Calculated properties

DFT (r2SCAN) run on NbIr (space group P4/mmm) finished: theoretical density = 14.95 g/cm³, signed distance to the hull of all other phases (positive above) = -5 meV per atom, cohesive energy of the solid = 7.37 eV atom⁻¹, DOS at the Fermi level = 0.75 per eV per atom; vs expt.: density = 15.2 g/cm³ (L1_0)
r2SCAN+U+rVV10 run on CoV2Cl6 (space group Pnn2) finished: theoretical density = 3.28 g/cm³, signed distance to the hull of all other phases (positive above) = 67 meV per atom